DFT results

crystal & system & functional & remark & result \\
\hline
N_O with added H near the a-SiO2/a-InGaZnO4 interface & d_int = 1.1 Å (in a-InGaZnO4, from interface #2) & hybrid DFT (HSE06) & one site in one model; includes a wider rearrangement of the stack; an unsure charge correction; the passivant doesn't stay bonded at the defect; its depth differs with its charge; not checked against measurements & binding energy with respect to atomic H (positive = exothermic binding), q = +5 → +5 3.05 eV \\
Si vacancy with added H near the interface of nitrided SiO2 on 4H-SiC(11-20) & distance 2.2 Å from interface 1 into 4H-SiC & hybrid DFT (HSE06) & one site in one model; a nearby site is lower; a lower state of another sort isn't counted; not checked against measurements & binding energy with respect to atomic H (positive = exothermic binding), q = -3 → -3 4.50 eV; BE w.r.t. free H atom (positive = bound, EF at 4H-SiC CB edge) 4.50 eV \\